Computed values

compound & symmetry & case & theory & remark & result \\
\hline
4H-SiC & - & Li-for-Si substitution, 4H polytype, quasi-cubic (k) Si site, charge -3, no free-carrier scattering, 1e20 defects/cm³, 300 K, relaxation-time approximation & PBEsol (partly with r²SCAN force constants) + T-matrix and Boltzmann transport & the same calculation in r2SCAN missed its lab check on dopants that give free carriers; the defect's scattering is probably a little low & frequency at which the cumulative κ$_{L}$ reaches 50% of its total 3.8 THz; phonon mean-free-path threshold below which 50% of heat conduction occurs 900 nm \\
C$_{4}$H$_{8}$NO$_{4}$⁺ cation in water & - & singlet, protonated at amine N and carboxyl O ×2; ligand, in any protonation state: iminodiacetate & B3LYP-D4/C-PCM with no outer waters & - & highest harmonic frequency 3685 cm^-1 \\
beta-Si$_{3}$N$_{4}$ & - & interstitial Si, net spin 0 μB at charge +2 and 1 μB at charge +1 & HISS & such values missed their lab check & E$_{rel}$ (q = +2, from the q = +1 geometry) 0.87 eV; Huang–Rhys factor S for relaxation in charge state +2 from the geometry of charge state +1 17; effective phonon energy ħΩ in charge state +2, along the +2/+1 configuration coordinate 44 meV; E$_{rel}$ (q = +1, from the q = +2 geometry) 0.76 eV; Huang–Rhys factor S for relaxation in charge state +1 from the geometry of charge state +2 25; effective phonon energy ħΩ in charge state +1, along the +2/+1 configuration coordinate 24 meV \\
a-InGaZnO$_{4}$ (cooling rate 270 K/ps) & - & O atom (bonded to 1 In, 1 Ga and 1 Zn; 2.80 Å from the defect) at interstitial H (charge -1; as H on metal; nearest metals Zn at 1.7 Å, In at 1.9 Å, Ga at 2.9 Å, In at 3.1 Å and Ga at 3.5 Å) & HSE06 on r²SCAN geometries & such values missed their lab check; a learned potential made the glass; usually not the lowest form at this charge; includes a lasting rearrangement of the glass & C_Q(¹⁷O) 3.86 MHz \\
Σ19 (116)[1-10] symmetric tilt grain boundary in CsCl-type RuAl & - & - & PBEsol + Landauer transport & the same calculation in r2SCAN missed its lab check on pure metals' clean boundaries; its magnetic state is unsure & spin-up RA product 1.17 fΩ m²; spin-down areal resistance 1.17 fΩ m² \\
free pair of neutral phosphorus and hafnium atoms & - & lowest electronic state found, relative to the separate atoms & scalar-relativistic ωB97M-V & not checked against measurements; lacks spin-orbit coupling, which matters here & interaction energy ΔE$_{int}$ at 0.9 Å 191.2 eV; interaction energy ΔE$_{int}$ at 1 Å 120.8 eV; interaction energy ΔE$_{int}$ at 1.1 Å 76.49 eV; interaction energy ΔE$_{int}$ at 1.2 Å 48.80 eV; interaction energy ΔE$_{int}$ at 1.3 Å 31.36 eV; interaction energy ΔE$_{int}$ at 1.4 Å 19.44 eV \\
Ga$_{2}$O$_{3}$ in the amorphous phase & - & O atom (bonded to 3 Ga at 1.81 to 1.88 Å), defect-free, quenched sample 3 & r²SCAN & such values missed their lab check; a learned potential made the glass & C_Q(¹⁷O) 5.26 MHz; η$_{Q}$ 0.24 \\
adsorbate-free CoSi$_{2}$(111) cut to expose an intact Si-Co-Si sandwich layer & - & O atom (bonded to H, and to Si and Co of the surface) of intact adsorbed OH, coverage 0.91 per nm² & PBEsol ΔSCF on r²SCAN+rVV10 geometries & not checked against measurements & O 1s BE shift from O with 2 bonded H neighbors in H$_{2}$O vapor (WF of the adsorbate-free surface added) -2.64 eV \\
Si0.5Ge0.5(100)-(2×1), with one H on each dimer atom & - & etch step (*GeH)(*Si)2SiF + HF(g) + H2O(g) → (*GeH)(*Si)SiF2 + *SiH + H2O(g) (HF breaking the Si-Si back bond, with H2O as the proton's relay), at the Si that starts bonded to F at 1.62, Si at 2.35, Si at 2.36 and Ge at 2.46 Å, whose 2.36 Å bond breaks, 1.22 nm² cell & transition-state theory on rev-vdW-DF2//r²SCAN+rVV10 & r2SCAN+rVV10 missed its lab check on barriers; one random arrangement of the alloy & decadic logarithm of the barrier-crossing rate constant in s⁻¹ from the adsorbed state at 25 °C -7.7; decadic logarithm of the barrier-crossing rate constant in s⁻¹ from the adsorbed state at 250 °C 0.2; decadic logarithm of the barrier-crossing rate constant in s⁻¹ from the adsorbed state at 600 °C 4.4 \\
Ni(PF$_{3}$)$_{2}$ adsorbed on δ-Ni$_{2}$Si(100) (b < a < c setting) with Ni termination & - & - & r²SCAN+rVV10//rev-vdW-DF2 & the same calculation in rev-vdW-DF2 missed its lab check; some starts fell apart, so it may be short-lived & ΔE$_{form}$ (ref. Ni(s), HF(g), PH$_{3}$(g), H$_{2}$(g)) -5.66 eV \\
gaseous Ru(cod)(CO) & - & name: carbonyl(1,5-cyclooctadiene)ruthenium & ωB97M-V//ωB97X-D3(BJ) & - & Ru 4d contribution to the orbital occupied by the extra electron at the optimized anion geometry 46 %; C 2p contribution to the orbital occupied by the extra electron at the optimized anion geometry 36 %; O 2p contribution to the orbital occupied by the extra electron at the optimized anion geometry 5 %; fraction of the relaxed anion's excess-electron orbital outside the occupied free-atom shells 6 %; excess-electron orbital RMS radius (optimised anion) 1.9 angstrom \\
aniline inhibitor adsorbed on uncovered Cu(100) & - & coverage 0.99 per nm², intact & vdW-DF2 & - & shortest adsorbate–surface N–Cu distance 2.31 angstrom \\
gas-phase dissociation RuCpH(CO)⁻ → RuCp(CO) + H⁻ & - & - & ωB97M-V//ωB97X-D3(BJ) & not checked against measurements & reaction energy for dissociation at 0 K 3.62 eV \\
AlN(10$\bar{1}$0) with 1 ML NH$_{2}$ atop surface Al and 1 ML H atop surface N (one per site) & - & band of the symmetric N-H stretch of weakly hydrogen-bonded NH2 bonded to Al (6 modes per cell) at the reacting site before the step N-H* + HfCl4 → N-HfCl3* + HCl, 0.9 nm² cell & rev-vdW-DF2 & - & average length of the stretching bonds 1.025 angstrom \\
Au & Fm$\bar{3}$m & substrate-free layer, 0.24 nm thick, parallel to the (111) plane, 1 atomic layer, 300 K, current along [1-21] & PBEsol + non-self-consistent spin-orbit coupling on rescaled r²SCAN geometries & not checked against measurements & ballistic conductance per unit width at E − E$_{F}$ = -0.2 eV 2.73 G₀/nm; ballistic conductance per unit width at E − E$_{F}$ = -0.1 eV 2.85 G₀/nm; ballistic conductance per unit width at E − E$_{F}$ = +0.1 eV 2.92 G₀/nm; ballistic conductance per unit width at E − E$_{F}$ = +0.2 eV 2.96 G₀/nm \\
AuAl$_{2}$ & Fm$\bar{3}$m & vacancy-mediated Al self-diffusion jump, 3.01 Å jump with fractional vector 0, 0, 0.5 & GGA-PBEsol & not checked against measurements & saddle-point energy relative to the initial state 0.96 eV \\
Ir(111), with a quarter layer of O in fcc hollows (2×2) & - & surface Ir atom (bonded to 9 Ir, and to C of the adsorbate; 1.1 Å below the adsorbate-free surface's top heavy atom) beside the adsorbed product of the step Ru(EtCp)2 → C14H17Ru* + H* (Ru(EtCp)2 dissociates at a C-H bond of an ethyl's CH3), coverage 0.98 per nm² & r²SCAN ΔSCF on r²SCAN+rVV10 geometries & its lab check passed, but had no case like this; the product may have lower forms & binding energy E$_{b}$ of the iridium 4f7/2 level with respect to the Fermi energy after calibration to one experimental line 60.34 eV; ΔE$_{B}$(Ir 4f7/2) relative to the substrate line -0.46 eV; initial-state component of the Ir 4f7/2 binding energy shift with respect to the substrate line -0.57 eV; relaxation contribution to the Ir 4f7/2 chemical shift with respect to the substrate peak 0.11 eV \\
surface dissociation step H$_{2}$(ad) → 2 H(ad) on ruthenium(0001) & - & - & harmonic transition-state theory on optB88-vdW//rev-vdW-DF2 & the same calculation in rev-vdW-DF2 missed its lab check on barriers; it probably has a faster way to split & log10(k$_{rev}$/s⁻¹) at 300 °C, per site at unit coverages 7.9; log10 of the reactive uptake coefficient per gas-surface collision at T = 300 °C 0.0 \\
RuTi & Pm$\bar{3}$m & vacancy-mediated Al diffusion, on Ti's site, paired with a vacancy of Ti & r²SCAN & not checked against measurements; an upper bound; activation energies built on it missed their lab check & migration barrier in all three dimensions 2.71 eV; highest saddle-point energy for solute jumps, relative to the most stable solute–vacancy pair 2.34 eV \\
rutile SnO$_{2}$ & P4$_{2}$/mnm & Ta–N complex ($\mathrm{Ta_{Sn}}$–$\mathrm{N_{O}}$), charge 0, atom: Sn with 1 N at 2.06 Å and 5 O at 2.06 to 2.09 Å, 2.1 Å from the defect & r²SCAN & - & QTAIM atomic charge of Sn in the ground state 2.52 e; Bader charge difference Δq of Sn (defective minus pristine crystal) -0.06 e \\
NiAl & Pm$\bar{3}$m & substrate-free layer, 1.21 nm thick, parallel to the (110) plane, 6 atomic layers, with 8.6 N atoms/nm² adsorbed in an ordered layer on the top face, 300 K, current along [001] & RPBE on rescaled r²SCAN geometries & not checked against measurements & ballistic conductance per unit width at E − E$_{F}$ = -0.2 eV 11.9 G₀/nm; ballistic conductance per unit width at E − E$_{F}$ = -0.1 eV 12.3 G₀/nm; ballistic conductance per unit width at E − E$_{F}$ = +0.1 eV 11.7 G₀/nm; ballistic conductance per unit width at E − E$_{F}$ = +0.2 eV 11.2 G₀/nm \\
surface reaction CH$_{3}$NH$_{2}$_ads → CH$_{3}$NH_ads + H_ads on single-crystal W(110) & - & - & harmonic transition-state theory on r²SCAN+rVV10//rev-vdW-DF2 & the same calculation in rev-vdW-DF2 missed its lab check on barriers & log10 of the forward rate constant in s⁻¹ at 200 °C 5.5; log10 of the forward rate constant in s⁻¹ at 300 °C 6.8; log10 of the forward rate constant in s⁻¹ at 400 °C 7.7; log10(k$_{rev}$/s⁻¹) at 300 °C, per site at unit coverages -2.4; log10 of the reactive uptake coefficient per gas-surface collision at T = 300 °C 0.0 \\
a-TiO$_{2}$ (4.1 OH/nm²) & - & tetrakis(dimethylamido)hafnium adsorbed on a full inhibitor layer of aniline (bound by aniline + OH* → C6H6N* + H2O; 2.7 per nm²), 1.46 nm² cell & HSE06-D3(BJ)//r²SCAN+rVV10 & not checked against measurements; one patch of a glass that a learned potential made & molecular ΔE$_{ads}$ (negative for binding) -2.28 eV \\
α-cristobalite SiO2(101) with 4.9 NH2 per nm² & - & band of the symmetric N-H stretch of weakly hydrogen-bonded NH2 bonded to Si (one mode per cell) at the reacting site before the step N-H* + SiMe3(NMe2) → N-SiMe3* + HNMe2, 1.6 nm² cell & r²SCAN+rVV10 & such values missed their lab check in r2SCAN+rVV10; one of several forms of this termination; rough for a hydrogen-bonded group & Morse-corrected vibrational frequency 3297 cm^-1 \\
TiN(100) (clean surface) & - & reaction [C4H9S]* + ZrCl4 → Cl* + [C4H9S]ZrCl3 at a full inhibitor layer of butanethiol (bound by BuSH → C4H9S* + ½ H2; 5.6 per nm²), 1.78 nm² cell, gas at 10 Pa & transition-state theory on r²SCAN+rVV10 & not checked against measurements; from a constrained structure, not a true saddle; in the adsorbed product the ligand only bridges to the surface; other bonds change too; the reference layer relaxed to a lower form; the top may be a constrained point on the way into the layer; with estimated vibrations & log₁₀ of the net reaction rate per surface site (s⁻¹) at 150 °C, side reactions ignored -29.1; log₁₀ of the net reaction rate per surface site (s⁻¹) at 250 °C, side reactions ignored -23.6; log₁₀ of the net reaction rate per surface site (s⁻¹) at 350 °C, side reactions ignored -19.8 \\
an adlayer of atomic Br on Mo(111) & - & 1.2 nm² cell & rev-vdW-DF2 & - & average formation energy per adsorbed species at 10.0 per square nanometre, relative to Br$_{2}$ in the gas phase -2.17 eV \\
amorphous oxide with a metal composition of In:Ga:Zn = 4:2:3 & - & H atom (of a hydroxyl; nearest O at 0.995 and 1.77 Å; its O has Ga at 1.89 Å (which has 5 O), Zn at 1.93 Å (4 O)) at interstitial H (charge +1; as a hydroxyl; nearest metals Ga at 2.3 Å, Zn at 2.4 Å, Ga at 2.8 Å, In at 3.1 Å and Zn at 3.2 Å) & HSE06 on r²SCAN geometries & such values missed their lab check, which had only other elements; a learned potential made the glass & C_Q (e²qQ/h) of ²H 0.209 MHz; η$_{Q}$ 0.05 \\
wurtzite GaN with Y on 8.33% of the cation sites & - & (0001) film at 0% biaxial strain, one quasi-random Ga44Y4N48 cell, lowest unconstrained path found for polarization reversal in 48 formula units & r²SCAN & not checked against measurements & energy barrier to polarisation reversal, ΔE$_{b}$ 95.6 meV per formula unit \\
NaHg & Cmcm & r2SCAN structure, axes c < a < b & r²SCAN with spin–orbit coupling & - & (ρ₀λ)_a, constant mean free path 16.5 ×10⁻¹⁶ Ω m²; resistivity–mean free path product for transport along b, constant-λ approximation 38.1 ×10⁻¹⁶ Ω m²; ρ₀λ product along c (constant mean free path approximation) 17.3 ×10⁻¹⁶ Ω m²; ρ$_{0λ}$ from the directionally averaged conductivity in the constant-mean-free-path approximation 20.7 ×10⁻¹⁶ Ω m² \\
wurtzite Al0.67Sc0.33N with Mg on 18.8% of the cation sites and compensating vacancies on 6.25% of the N sites & - & stress-free, one quasi-random Al23Sc16Mg9N45 cell & r²SCAN+rVV10 & - & longitudinal acoustic velocity along c (open circuit) 7.52 km/s \\
wurtzite AlN doped with 33.3% Sc on the cation sites & - & (0001) film at +1% biaxial strain, one quasi-random Al32Sc16N48 cell, lowest unconstrained path found for polarization reversal in 48 formula units & LDA & not checked against measurements & energy barrier to polarisation reversal, ΔE$_{b}$ 52.7 meV per formula unit \\
bare a-HfO$_{2}$ & - & etch step CH2F2(g) → CH2F (on 1 Hf and 1 O) + F (on 1 Hf) (CH2F2 breaking its C-F bond), 1.19 nm² cell & transition-state theory on rev-vdW-DF2//r²SCAN+rVV10 & not checked against measurements; one patch of a glass that a learned potential made & common logarithm of the reaction frequency per free site in s⁻¹ at 250 °C, gas supplied at 1 Torr 2.2; common logarithm of the reaction frequency per free site in s⁻¹ at 600 °C, gas supplied at 1 Torr 2.0; common logarithm of the elementary-step rate constant in s⁻¹ at 25 °C, referenced to the adsorbed state 1.5; common logarithm of the elementary-step rate constant in s⁻¹ at 250 °C, referenced to the adsorbed state 6.1; common logarithm of the elementary-step rate constant in s⁻¹ at 600 °C, referenced to the adsorbed state 8.6 \\